Simulation summary

Crystal	Space group	Case	Functional	Remark	Result
wurtzite aluminum nitride	-	Zn-Mg pair (Zn_Al–Mg_Al), charge 0, spin 1, about Cs symmetry, nucleus: N with 3 Al at 1.92 to 1.93 Å and 1 Zn at 2.13 Å, 3.36 Å from the atom with the most spin	PBEsol on HSE06 geometries	-	isotropic hyperfine parameter A_iso of ¹⁴N 4.11 MHz; ¹⁴N anisotropic hyperfine constant b (A∥ = a + 2b) 7.91 MHz; ¹⁴N nuclear quadrupole coupling constant 3.29 MHz; site spin magnetisation (Voronoi-cell integration) 0.362 electrons
h-BN	P63/mmc	C on B's site next to Mg on B's site, at the measured lattice, charge -1, spin 1/2, about C1 symmetry, nucleus: N with 1 C at 1.43 Å and 2 B at 1.44 to 1.51 Å, 1.43 Å from the atom with the most spin	r²SCAN on HSE06 geometries	this charge is never the stable one; in a test radical the isotropic part was over 25% off the all-electron value	isotropic hyperfine parameter A_iso of ¹⁴N -4.39 MHz; ¹⁴N anisotropic hyperfine constant b (A∥ = a + 2b) 0.41 MHz
Si2N2O	Cmc21	Ni on Si's site, charge 0, spin 2, about C1 symmetry, nucleus: N with 2 Si at 1.69 Å and 1 Ni at 1.85 Å, 1.85 Å from the atom with the most spin	PBEsol on HSE06 geometries	-	isotropic hyperfine parameter A_iso of ¹⁴N 9.13 MHz; ¹⁴N anisotropic hyperfine constant b (A∥ = a + 2b) -2.21 MHz; ¹⁴N nuclear quadrupole coupling constant -0.86 MHz; site spin magnetisation (Voronoi-cell integration) 0.357 electrons
wurtzite gallium nitride	-	vacancy-Sn pair (V_Ga–Sn_Ga), charge 0, spin 1, about Cs symmetry, nucleus: N with 3 Ga at 1.87 to 1.88 Å, 3.51 Å from the atom with the most spin	DD-PBE0 on HSE06 geometries	-	isotropic hyperfine parameter A_iso of ¹⁴N 3.92 MHz; ¹⁴N anisotropic hyperfine constant b (A∥ = a + 2b) 1.64 MHz; ¹⁴N nuclear quadrupole coupling constant -1.83 MHz; site spin magnetisation (Voronoi-cell integration) 0.066 electrons
beta-silicon nitride	-	Re atom occupying a Si lattice site (Re_Si), charge +1, spin 1, about Cs symmetry, nucleus: N with 2 Si at 1.76 Å and 1 Re at 1.94 Å, 1.94 Å from the atom with the most spin	PBEsol on HSE06 geometries	-	isotropic hyperfine parameter A_iso of ¹⁴N -2.15 MHz; ¹⁴N anisotropic hyperfine constant b (A∥ = a + 2b) 2.31 MHz; ¹⁴N nuclear quadrupole coupling constant -1.37 MHz; site spin magnetisation (Voronoi-cell integration) 0.150 electrons